| Crystal | Space group | Method | Result |
|---|---|---|---|
| Al2Mo3O12 | Pbcn | r2SCAN | nearest neighbours (Mo–O) 1.76 Å; nearest neighbours (Al–O) 1.87 Å |
| LiHgSI | Pmma, no. 51 | r2SCAN+rVV10 | nearest neighbours (Hg–S) 2.38 Å; nearest neighbours (Li–S) 2.47 Å; nearest neighbours (Li–I) 2.74 Å |
| Pt2CrS6 | C2/m | r2SCAN+rVV10 | nearest neighbours (Cr–S) 2.38 Å; nearest neighbours (Pt–S) 2.38 Å |
| Sc₆FeTe₂ | P6̄2m, no. 189 | r2SCAN | nearest neighbours (Sc–Fe) 2.65 Å; nearest neighbours (Sc–Te) 3.02 Å |
| NaGa2UBr8 | P2/m | r2SCAN+rVV10 | nearest neighbours (U–Br) 2.69 Å; nearest neighbours (Ga–Br) 2.71 Å; nearest neighbours (Na–Br) 2.95 Å |
| Ca₃Ga₂N₄ | C2/c, no. 15 | r2SCAN | nearest neighbours (Ga–N) 1.95 Å; nearest neighbours (Ca–N) 2.40 Å |
| BaSr3Ir | Cmc21 | r2SCAN+rVV10 | nearest neighbours (Ba–Ir) 2.79 Å; nearest neighbours (Sr–Ir) 2.95 Å |
| InZr₃N₂ | P6₃/mmc, no. 194 | r2SCAN | nearest neighbours (Zr–N) 2.29 Å; nearest neighbours (In–Zr) 3.12 Å |
| InSbS2 | R-3m | r2SCAN+rVV10 | nearest neighbours (In–S) 2.60 Å; nearest neighbours (Sb–S) 2.67 Å |
| Ba₇Fe(BO₃)₆ | P1̄, no. 2 | r2SCAN | nearest neighbours (B–O) 1.36 Å; nearest neighbours (Fe–O) 1.90 Å; nearest neighbours (Ba–O) 2.61 Å |
| Sr₂Al₆O₁₁ | Pnnm, no. 58 | r2SCAN | nearest neighbours (Al–O) 1.74 Å; nearest neighbours (Sr–O) 2.49 Å |
| YUSe4 | C2/m | r2SCAN+rVV10 | nearest neighbours (U–Se) 2.72 Å; nearest neighbours (Y–Se) 2.86 Å |